Calculated properties

Q: What does rMGGAC give for GeSiO4 (space group Cmmm) (at 3 GPa)?
A: The calculated minimum direct energy gap is 4.358 eV.

Task: estimate the HISS result for tetragonal lithium cadmium indium sulfide LiCd2InS4 (space group I-42m).
Answer: calculated minimum direct energy gap 3.243 eV, hole effective mass (harmonic mean over directions) 0.501 m0, Voigt–Reuss–Hill shear modulus 19.41 GPa, polycrystalline Young's modulus (Hill) 51.71 GPa, elastic stiffness coefficient c11 64.55 GPa and elastic stiffness coefficient c12 42.09 GPa